compound & space group & system & functional & ΔE$_{f}$ [eV atom⁻¹] & experiment \\
\hline
Ca$_{2}$RuIn & P4/mmm, No. 123 & - & r²SCAN & -0.01 & - \\
Fe$_{8}$Ge$_{2}$Si$_{9}$ & P4/mmm, No. 123 & no spin & r²SCAN & -0.19 & - \\
Cr2Hg2C & P-3m1 & - & r²SCAN & 0.06 & - \\
rhombohedral RuScNi$_{2}$Ba$_{4}$O$_{12}$ & R3m, rhombohedral & - & r2SCAN+U & -2.35 & - \\
Ir$_{2}$O$_{5}$ & C2/c, No. 15 & - & r2SCAN+rVV10 & -0.80 & - \\
Be7B2C3 & R3m & - & r2SCANh & -0.18 & - \\
AlScZn$_2$S$_5$ & P3m1 & - & optB86b-vdW & -1.20 & - \\
LaThMnCuP$_{2}$O$_{2}$ & P4/nmm, No. 129 & - & r²SCAN & -2.20 & - \\
Zn$_{3}$Mo$_{2}$N$_{4}$ & R$\bar{3}$m, No. 166 & - & r²SCAN & -0.34 & - \\
beta′-MoO3 & P21/c & - & r2SCAN+U & -1.90 & MoO3 (molybdite, Pnma): formation enthalpy = -745.2 kJ/mol (298.15 K) \\
Ir$_{2}$AsO$_{5}$ & P2$_{1}$/c, No. 14 & - & r2SCAN+rVV10 & -0.91 & - \\
Ca3NbO6 & R-3 & - & r²SCAN & -2.98 & - \\
Li$_{7}$Mn$_{9}$Rh$_{7}$O$_{32}$ & Cm, No. 8 & - & r2SCAN+U & -1.75 & - \\
Cr$_{2}$UO$_{6}$ & P4$_{2}$/mnm, No. 136 & - & r2SCAN+U & -2.82 & - \\
C14H6N6Se & P1 & - & r2SCAN+D4 & 0.16 & - \\
AlSiTe$_{3}$ & P$\bar{3}$1m, No. 162 & - & r2SCAN+rVV10 & -0.33 & - \\
NbWCo2 & P-3 & - & r²SCAN & -0.02 & - \\
tetragonal copper chromite & I4$_{1}$/amd, No. 141 & - & r2SCAN+U & -1.92 & formation enthalpy = -1293.3 kJ/mol (tetragonal, 298 K) \\
sulvanite-type copper tantalum selenide & P$\bar{4}$3m, No. 215 & - & r2SCAN+rVV10 & -0.57 & - \\
SbAsSe4 & P21/c & - & r2SCAN+rVV10 & -0.16 & - \\
BaNi$_{2}$Cl$_{6}$ & P$\bar{1}$, No. 2 & - & r2SCAN+U & -1.63 & - \\
TaV$_{2}$O$_{6}$ & Pc, No. 7 & - & r2SCAN+U & -2.79 & - \\
NiC & P-3m1 & - & r2SCAN+rVV10 & 0.04 & - \\
CaCuMgVSe$_{4}$ & Pnma, No. 62 & - & r²SCAN & -1.19 & - \\